- NbVB (I4/mmm), (100) surface, 6.6 Å film: DFT-PBEsol surface formation energy 3.5 J/m2
- PtPd5Ag4 (P4/mmm), (110) surface, 3.9 Å film: MACE-MPA-0 (machine-learned potential) surface formation energy 1.2 J/m2
- La2AsTe (R-3m), (11-20) surface, 11.0 Å film: r2SCAN+SOC (remark: doubtful: it includes the strain energy of another functional's geometry) surface formation energy 1.0 J/m2
- Ag3Zr2(110) surface (No. 139), 7.1 Å film: DFT-r2SCAN surface formation energy 1.5 J/m2
- NiLi2O2(0001) surface (No. 164), 4.9 Å film: LDA+U+SOC (remark: doubtful: it includes the strain energy of another functional's geometry) surface formation energy 0.6 J/m2
- Bi2Sn2Au3(110) surface (No. 12), 8.1 Å film: DFT-PBEsol surface formation energy 0.5 J/m2
- V5Cr (Cmmm), (100) surface, 8.3 Å film: r2SCAN+rVV10 surface formation energy 3.0 J/m2
- antifluorite lithium sulfide(110) surface (No. 225), 8.0 Å film: vdW-DF (remark: doubtful: it includes the strain energy of another functional's geometry) surface formation energy 0.7 J/m2
- Ir2In5 (C2/c), (001) surface, 7.6 Å film: BEEF-vdW (remark: doubtful: it includes the strain energy of another functional's geometry) surface formation energy 0.7 J/m2
- Ru2IrCo4 (R3m), (11-20) surface, 6.5 Å film: DFT-r2SCAN (remark: doubtful) surface formation energy 2.6 J/m2
- Al2GaAuLa(100) surface (No. 44), 8.6 Å film: DFT (LDA) (remark: doubtful: it includes the strain energy of another functional's geometry) surface formation energy 1.4 J/m2
- Pt3HfMg2(10-10) surface (No. 164), 3.9 Å film: rev-vdW-DF2 (remark: doubtful: it includes the strain energy of another functional's geometry) surface formation energy 1.7 J/m2
- NiPdTe(010) surface (No. 62), 7.5 Å film: DFT-HSE06 (remark: doubtful: it includes the strain energy of another functional's geometry) surface formation energy 0.9 J/m2
- BiCsN(110) surface (No. 12), 9.2 Å film: DFT-PBEsol surface formation energy 0.2 J/m2
- MgBeZnTe3 (P3m1), (11-20) surface, 4.2 Å film: r2SCAN+D3(BJ) (remark: doubtful: it includes the strain energy of another functional's geometry) surface formation energy 0.4 J/m2
- Sc4ZrRh5 (P4/mmm), (101) surface, 12.4 Å film: MACE-MPA-0 (machine-learned potential) surface formation energy 1.9 J/m2